- F-passivated 2×1 Si(100) surface with each dimer atom capped by a single F, one impact of a neutral 25 eV Ne atom, normal incidence, aimed 0.1 Å from the highest Si atom, on a line passing 0.59 Å from an F 1.5 Å above the top and 0.10 Å from an Si at the top, slab at 0 K: r²SCAN molecular dynamics (remark: not checked against measurements; one trajectory, not a mean) post-relaxation number of broken bonds between the remaining slab atoms 2, post-relaxation number of new bonds between the remaining slab atoms 2
- α-cristobalite SiO2(101) with 4.9 single silanols per nm², one impact of a neutral 25 eV Ar atom, incident along the normal, aimed at a point 0.1 Å from the highest Si atom, on a line that passes 0.87 Å from O at the top and 1.68 Å from H 0.1 Å above the top, slab at 0 K: r²SCAN molecular dynamics (remark: not checked against measurements; a longer run might end differently; one trajectory, not a mean) no. of slab bonds still broken at the end 0.00
- rearranged form of amorphous Al2O3 with F, one impact of a neutral 35 eV Ar atom, incident along the normal, aimed at a point 0.1 Å from the highest atom, which is F, on a line that passes 0.07 Å from F 1.3 Å above the top and 0.98 Å from Al at the top, slab at 0 K: r²SCAN molecular dynamics (remark: not checked against measurements; one trajectory, not a mean; a learned potential made the glass) post-relaxation number of broken bonds between the remaining slab atoms 2, post-relaxation number of new bonds between the remaining slab atoms 3
- pristine W(110), one impact of a neutral 75 eV Ar atom, normally incident on a substrate at 0 K, aimed 0.1 Å off the outermost tungsten atom, along a line 0.10 Å from top-layer tungsten and 1.48 Å from tungsten 2.1 Å beneath the top: r²SCAN molecular dynamics (remark: not checked against measurements; a longer run might end differently; one trajectory, not a mean) post-relaxation number of broken bonds between the remaining slab atoms 13, post-relaxation number of new bonds between the remaining slab atoms 4